First-principles data

We ran PBEsol on Ge2SnN4 [Pm] and found that its volume per atom is 13.6 Å^3/atom.
We ran r²SCAN on Sn3CSi12 [I-4m2] and found that its E_f is 0.28 eV per atom.